According to scalar-relativistic LDA, the C + Sr system (two neutral atoms in free space) (state: lowest found, energy reference: free atoms) (remark: not checked against measurements) has an interaction energy (1.5 Å apart) of 1.740 eV, an interaction energy (1.6 Å apart) of 0.305 eV, an interaction energy (1.8 Å apart) of -1.135 eV and an interaction energy (2 Å apart) of -2.055 eV.

According to PBE0-D3(BJ)//ωB97X-D3(BJ), the gas-phase dissociative electron attachment e⁻ + Y(EtCp) → Y + EtCp⁻ (remark: not checked against measurements; a ground state's spin is unsure; an atom's spin-orbit lowering may be too small) has a thermochemical threshold energy at 0 K of 2.29 eV.

According to PBE0-D3(BJ) on r²SCAN+rVV10 geometries, one HCl molecule in hydrogenated amorphous carbon (a-C:H) with 36% H (modelled as C96H54) (at one cell's bottleneck, in a ring of 25 C atoms, centred 1.47 Å from the nearest atom of the undisturbed glass, closest contact H to H 1.94 Å) (remark: not checked against measurements; the glass is a bond-switching model; for the intact gas, which may also react with the glass) has a barrier to permeation (highest point of the easiest path through the glass, relative to the free gas) of 2.15 eV and a barrier to diffusion (highest point of the easiest path through the glass, relative to the lowest site) of 1.98 eV.

According to r²SCAN+rVV10, non-polar orthorhombic (Pbcn) HfO2 with Gd on 12.5% of the cation sites, Ti on 6.25% of the cation sites and compensating vacancies on 3.12% of the O sites (stress-free, one quasi-random Hf26Gd4Ti2O62 cell) (remark: not checked against measurements) has a shortest edge of the pseudocubic cell of 5.023 Å, a middle edge of the pseudocubic cell of 5.212 Å and a longest edge of the pseudocubic cell of 5.648 Å.